| compound | symmetry | method | remark | formation energy [eV/atom] |
|---|---|---|---|---|
| Ni<sub>3</sub>PdGe<sub>2</sub>Si<sub>2</sub> | Pm, No. 6 | r²SCAN | - | -0.37 |
| Ca<sub>3</sub>AsBiO<sub>7</sub> | I4mm, No. 107 | WC | doubtful: it includes the strain energy of another functional's geometry | -1.92 |
| Zn<sub>5</sub>Pt<sub>5</sub>CdCa | P3m1, No. 156 | PBEsol | - | -0.39 |
| Hg<sub>5</sub>PbS<sub>3</sub>Se<sub>3</sub> | Cm, No. 8 | r²SCAN | - | -0.24 |